Computed values

We ran LAK on r2SCAN geometries on a Zn atom (bonded to 4 O; 2.62 Å from the defect) at an O vacancy (charge 0; the missing O was bonded to 2 Ga and 1 Zn; nearest metals Ga at 2.1 Å, Ga at 2.4 Å, Zn at 2.6 Å, In at 3.6 Å and In at 3.6 Å) in low-density amorphous InGaZnO4 (4.75 g/cm³) (remark: such values missed their lab check; a learned potential made the glass) and found that its ⁶⁷Zn C_Q is 36.5 MHz.